(100) silicon with a 2×1 dimer reconstruction and every dimer atom singly F-terminated, etch step F2(g) → F (on a further Si) + F (on the site's neighbour Si and the site's own Sn), with the surface's Si-Sn (the named bond) parted (the first reaction of F2 near the Sn-Si back bond of (*Si)2SnF2; once the site has reacted with 1 F2; Sn in place of the reacting Si atom), periodic slab with a lateral area of 1.18 nm² by transition-state theory on RPBE//r2SCAN+rVV10 (remark: r2SCAN+rVV10 missed its lab check on barriers; another bond may react more easily; the saddle may be that of another motion) -> log10 of the rate of crossing the barrier in s⁻¹ (from the gas at 1 Torr, per free site, 25 °C) -1.9, log10 of the rate of crossing the barrier in s⁻¹ (from the gas at 1 Torr, per free site, 250 °C) 0.4, log10 of the rate of crossing the barrier in s⁻¹ (from the gas at 1 Torr, per free site, 600 °C) 1.8
a-SiO2 surface with OH coverage of 4.1 nm⁻², etch step (*O)2Si(OH)2 + H2O(g) → (*O)Si(OH)3 + *OH (H2O breaking the Si-O back bond; once the site has reacted with 1 H2O), Si site, reactant r(Si-O) = 1.62, 1.63, 1.63, 1.64 Å, rupture of the 1.63 Å bond, A_cell = 1.45 nm² by transition-state theory on r2SCAN+rVV10 (remark: this method missed its lab check on barriers; a higher saddle may lie on the way; one patch of a glass that a learned potential made; one site of one small amorphous model; the surface is metastable, as it has a lower form) -> log10 of the rate of crossing the barrier in s⁻¹ (from the gas at 1 Torr, per free site, 250 °C) -7.7, log10 of the rate of crossing the barrier in s⁻¹ (from the gas at 1 Torr, per free site, 600 °C) -3.8, log10 of the rate constant of crossing the barrier in s⁻¹ (from the adsorbed state, 25 °C) -16.2, log10 of the rate constant of crossing the barrier in s⁻¹ (from the adsorbed state, 250 °C) -3.9, log10 of the rate constant of crossing the barrier in s⁻¹ (from the adsorbed state, 600 °C) 2.6